DFT results

Q: What does r2SCAN meta-GGA give for the recoil ejection of HfBr from the surface of monoclinic HfO2(-111), initially bare, with 0.8 HBr per nm² added (outward-normal kick to the whole HfBr group incl. shared ligands, 6 Hf-O and 2 Br-Hf bonds to the surface, Hf 2.03 Å below the highest atom, 1.31 nm² cell, 0 K)?
A: The mean length of its Hf-O bonds to the surface (before the kick) is 2.14 Å, the mean length of its Br-Hf bonds to the surface (before the kick) is 3.15 Å, the Hf-Br bond length within the group (before the kick) is 3.46 Å, the total Bader charge of the group (before the kick) is 1.91 e, the Bader charge of the kicked Hf (before the kick) is 2.61 e and the mean Bader charge of the Hf bonded to it (before the kick) is 2.61 e.

Q: What does HSE06-D3(BJ)//r2SCAN+rVV10 give for the reaction O-Si(SiCl3)Cl2* + N2H4 → O-Si(SiCl3)Cl(NHNH2)* + HCl (co-reactant's ligand exchange; following O-H* + Si2Cl6 → O-Si(SiCl3)Cl2* + HCl; the grafted Si is bonded to one O of the surface; SiCl3 = trichlorosilyl) on low-cristobalite SiO2(101) carrying 4.9 single (Q³) SiOH groups per 100 Å² (periodic cell with a 1.63 nm² cross section) (remark: not checked against measurements)?
A: The adsorption energy before reaction (negative if bound) is -1.02 eV, the reaction energy (from the separated reactants to the separated products) is 0.06 eV, the reaction energy (from the separated reactants to the separated products, at the best site found) is -0.03 eV, the reaction energy (from the separated reactants to the adsorbed products, before desorption) is -0.31 eV and the desorption energy of the gaseous product is 0.37 eV.